Simulation summary

WC predicts that Br2CsIn (space group R-3m) has a computed band gap of 2.50 eV.